First-principles data

formula, space group, case, theory, remark, E_f [eV]
CuInHfSe4, "Imma, no. 74", "V_In^{×} defect, 28-atom cell, μ_i = μ_i(pure element)", PBEsol, -, 2.70
HfZrAsP, "P-6m2, no. 187", "Hf_Zr^{×} defect, 32-atom cell, μ_i = μ_i(pure element)", HSE06, doubtful: it includes the strain energy of another functional's geometry, 0.33
SrZn3Ga2, "P6/mmm, no. 191", "Zn_Ga^{×} defect, 36-atom cell, μ_i = μ_i(pure element)", MACE-MPA-0 (machine-learned potential), -, -0.03
BaIn2S2Se2, "Cccm, no. 66", "Ba_In^{×} defect, 28-atom cell, μ_i = μ_i(pure element)", PBEsol, doubtful, -0.89
CaLa2CoBi, "P4/mmm, no. 123", "Ca_La^{×} defect, 30-atom cell, μ_i = μ_i(pure element)", PBEsol, -, 0.38
VMo2TaS8, "P-6m2, no. 187", "Ta_Mo^{×} defect, 36-atom cell, μ_i = μ_i(pure element)", HSE06+D3(BJ), doubtful: it includes the strain energy of another functional's geometry, -0.85
Cu2SnBr6, -, "Cu_Sn^{×} defect in a sheet, 36-atom cell, μ_i = μ_i(pure element)", GAM, doubtful: it includes the strain energy of another functional's geometry, 2.75
Ba2PtZn3Ga4, "P-4m2, no. 115", "V_Ga^{×} defect (site 2 of 3), 30-atom cell, μ_i = μ_i(pure element)", r²SCAN, -, 0.92
RuNiGaAl, Pmmm, "neutral Ga vacancy, 32-atom cell, from the pure elements", r²SCAN, -, 2.21
TiNbWAl, "F-43m, no. 216", "Ti_W^{×} defect, 32-atom cell, μ_i = μ_i(pure element)", r²SCAN, -, 0.53
TiCrCo2, P4/mmm, "neutral Ti vacancy, 32-atom cell, from the pure elements", r2SCAN+rVV10, doubtful, 4.67
Ba3Sc2O7, "I4/mmm, no. 139", "Li_i^{×} defect, 60-atom cell, μ_i = μ_i(pure element)", MS1, doubtful: it includes the strain energy of another functional's geometry, -2.29
Ta5BGe3, "P63/mcm, no. 193", "C_i^{×} defect, 36-atom cell, μ_i = μ_i(pure element)", MACE-MPA-0 (machine-learned potential), -, 2.19
Mg3Cd2HgTe6, "P3m1, no. 156", "V_Hg^{×} defect, 48-atom cell, μ_i = μ_i(pure element)", r2SCAN+SOC, doubtful: it includes the strain energy of another functional's geometry, 1.88
Ba2AgCu, "P-1, no. 2", "C_i^{×} defect, 32-atom cell, μ_i = μ_i(pure element)", r²SCAN, -, 1.31
La2Pd2Bi, "P4/mbm, no. 127", "Bi_Pd^{×} defect, 30-atom cell, μ_i = μ_i(pure element)", mBEEF, doubtful: it includes the strain energy of another functional's geometry, 0.54
USb, Fm-3m, "neutral Sb interstitial, 32-atom cell, Sb-rich", r²SCAN, doubtful: it includes the strain energy of another functional's geometry, 2.30
Fe9Pt2Ni, P4/mmm, "neutral Fe-on-Pt antisite, 48-atom cell, from the pure elements", PET-OMat-S (machine-learned potential), -, 1.01
SnSi3, P3m1, "neutral Si vacancy (site 5 of 9), 48-atom cell, Si-rich", HSE06, doubtful: it includes the strain energy of another functional's geometry, 1.83
TiNb2WAl12, Cmm2, "neutral W-on-Nb antisite (site 2 of 2), 48-atom cell, from the pure elements", PBEsol, -, 1.13
ZrSnSe2S2, P-4, "neutral Sn vacancy (next to 4 Se), 24-atom cell, from the pure elements", PET-OMAD-S (machine-learned potential), -, 2.20
Ni6AuCu2Sn3, "I4/mmm, no. 139", "H_i^{×} defect, 24-atom cell, μ_i = μ_i(pure element)", PBEsol, -, 0.33
Hf5ZrN6, Cm, "neutral C interstitial, 36-atom cell, from the pure elements", MS-B86bl, doubtful: it includes the strain energy of another functional's geometry, 4.71
HfRhAs, "Pnma, no. 62", "V_As^{×} defect, 24-atom cell, μ_i = μ_i(pure element)", r2SCAN+D3(BJ), -, 3.42
Ni9Ga2As, "P4/mmm, no. 123", "V_Ga^{×} defect, 48-atom cell, μ_i = μ_i(pure element)", PBEsol, -, 3.49
InAl3P2As2, "P1, no. 1", "V_Al^{×} defect (site 1 of 3), 32-atom cell, μ_i = μ_i(pure element)", HSE06, doubtful: it includes the strain energy of another functional's geometry, 4.20
GaAl7P7As, "Cm, no. 8", "H_i^{×} defect, 32-atom cell, μ_i = μ_i(pure element)", HSE06, doubtful: it includes the strain energy of another functional's geometry, 2.03
Y2Co4Si3P, P4mm, "neutral H interstitial, 40-atom cell, from the pure elements", PBEsol, -, 0.19
Cr8Ru, "I4/mmm, no. 139", "C_i^{×} defect, 27-atom cell, Ru-rich growth conditions", r²SCAN, -, 1.57
Cd5ZnSe6, "P3m1, no. 156", "Zn_Se^{×} defect (site 5 of 6), 36-atom cell, μ_i = μ_i(pure element)", r²SCAN, -, 4.28
SnGeS2Se2, "P3m1, no. 156", "Se_S^{×} defect (next to 3 Ge), 24-atom cell, μ_i = μ_i(pure element)", rVV10, -, 0.17
Mg2Cd4HgSe7, R3m, "neutral Hg-on-Mg antisite (site 2 of 2), 42-atom cell, from the pure elements", PBEsol, -, 2.05